First-principles data

Formula, Symmetry, System, Theory, Remark, Result, experimental value
tantalum(IV) selenide (TaSe₂), R3̄m, biaxially strained by -0.8% in the (0001) plane, OFR2, -, computed bandgap energy 0.00 eV, "unstrained TaSe2 (phase not stated): band gap = 0 eV (a metal, no gap)"
NaPuCO₅, P6₃/mmc, -, DFT (PBEsol), -, cell volume per atom 12.7 A^3/atom, -
Na₂AlBSe₄, I4̄, -, vdW-DF2, -, cell volume per atom 24.9 A^3/atom, -
YCO, C2/m, -, optPBE-vdW, doubtful, electron band mass 0.85 m₀, -
Pb₅SiO₈, P1̄, -, DFT-LDA, doubtful: it includes the strain energy of another functional's geometry, heat of formation -1.64 eV atom⁻¹, -
RuPt₂NiAl₄, Cmmm, "ε_biax = +2% in the (010) plane, all other strains zero", PET-OMat-S (machine-learned potential), -, E_strained − E_unstrained 12.24 meV/atom; mean in-plane stress σ_∥ (positive = tensile) 6.794 GPa, -
Y₂AuPd₃, P4mm, uniaxially strained by +0.5% along [100], HISS, -, computed bandgap energy 0.00 eV, -
Nb₈Cr, I4/mmm, -, GFN1-xTB (tight binding), -, G_VRH 40.84 GPa; Hill Young's modulus E_H 108.7 GPa; C11 146.6 GPa; C12 82.75 GPa; C13 89.37 GPa; C33 145.3 GPa, -
Rb₂Ag₂ZrSe₄, C222, -, LAK, -, strong-absorption onset (α = 10 μm⁻¹) 3.042 eV; R(589 nm) 18.14 %; RI at 589 nm 2.483; extinction coefficient κ (λ = 589 nm) 0.000; RI at 193 nm 1.920; extinction coefficient κ (λ = 193 nm) 1.097, -
CsRuO₃, R3̄m, -, r2SCAN meta-GGA, -, D_calc 5.469 g cm⁻³; mean NN distance 2.162 angstrom; a-axis length 5.433 angstrom; unit-cell edge length c 20.09 angstrom; average of the 9 shortest interatomic distances from the Cs site 3.155 angstrom, -
Bi₂YS₄Cl, C2/m, at a pressure of 1.5 GPa, HSE06 hybrid DFT, -, a-axis length 12.65 angstrom; b-axis lattice constant 3.938 angstrom; unit-cell edge length c 8.398 angstrom; D_calc 5.848 g cm⁻³; mean NN distance 2.743 angstrom, -
Pu4SeS3, Pm-3m, +1.6% biaxial strain in the (001) plane, DFT-LDA, -, magnetization M 2.72 μ_B/atom, -
NiAg₄, I4/mmm, -, MS0, doubtful: it includes the strain energy of another functional's geometry, heat of formation 0.15 eV atom⁻¹, -
HfCrCN, P3m1, -, r2SCAN meta-GGA, not the ground state; doubtful, heat of formation -0.47 eV atom⁻¹, -
Li3BrI2, Imm2, -, PET-OMat-S (machine-learned potential), -, heat of formation -1.45 eV atom⁻¹, -
Hf₃TaS₂Te₅Se, Pm, biaxially strained by +3% in the (010) plane, r2SCAN meta-GGA, -, N(E) within ~0.4 eV of E_F 0.384 states/eV per atom, -